DFT results

luzonite-type Ga₀.₇₅Al₀.₂₅As, Pd_Al center, alloy with ordered site occupancies by DD-RSH-CAM → shortest Pd–As separation, defect charge -2 2.43 Å, magnitude of the Pd displacement from its lattice site for defect charge -2 0.00 Å, shortest Pd–As separation, defect charge -3 2.40 Å, magnitude of the Pd displacement from its lattice site for defect charge -3 0.00 Å